ωB97M-V//ωB97X-D3(BJ) gives CO neutral loss (Fe(CO)₄(PF₃)⁻ → Fe(CO)₃(PF₃)⁻, gas phase) (remark: not checked against measurements; the double hybrid and the other functionals disagree; the ion is at best metastable) a D(0 K) of -0.06 eV.
ωB97M-V//ωB97X-D3(BJ) predicts that loss of H⁺ from gas-phase TeH(NiPr₂)⁺ leaving neutral Te(NiPr₂) (remark: not checked against measurements; the ion is at best metastable) has a D(0 K) of 8.75 eV.
ωB97M-V//ωB97X-D3(BJ) predicts that the gas-phase dissociation SbMe2(NHtBu)⁻ → SbMe(NHtBu) + CH3⁻ (remark: not checked against measurements; the ion is at best metastable) has a D(0 K) of 1.70 eV.
ωB97M-V//ωB97X-D3(BJ) gives the gas-phase dissociation MoCl5(OSiMe3)⁻ → MoCl5 + OSiMe3⁻ (remark: not checked against measurements; far from the other functionals) a D(0 K) of 4.18 eV.
ωB97M-V//ωB97X-D3(BJ) gives the gas-phase dissociation AsH(NEtMe)2⁺ → AsH(NEtMe)⁺ + NEtMe (remark: not checked against measurements) a D(0 K) of 1.67 eV.
ωB97M-V//ωB97X-D3(BJ) predicts that the gas-phase dissociation Sn(SMe)4⁺ → Sn(SMe)3 + SMe⁺ (rearranged) (remark: not checked against measurements) has a D(0 K) of 2.45 eV.
ωB97M-V//ωB97X-D3(BJ) predicts that the gas-phase dissociation Pt(CO)3(NMe3)⁻ (in loosely held pieces) → Pt(CO)3⁻ + NMe3 (remark: not checked against measurements) has a D(0 K) of 0.21 eV.
ωB97M-V//ωB97X-D3(BJ) gives the gas-phase dissociation GeMe3(SMe)⁺ → GeMe3 + SMe⁺ (rearranged) (remark: not checked against measurements) a D(0 K) of 3.06 eV.